DFT results

[HSE06 hybrid DFT] GdLuCo2Si2 in Imma: formation enthalpy = -0.61 eV per atom
[PET-MAD-S 1.6 (machine-learned potential)] K2CaZrS4 in P2/m: formation enthalpy = -1.95 eV per atom
[HSE06 hybrid DFT] LaGe5 in Immm: formation enthalpy = -0.28 eV per atom
[DFT (PBEsol)] Sc3Te2Se in P-3m1: formation enthalpy = -1.33 eV per atom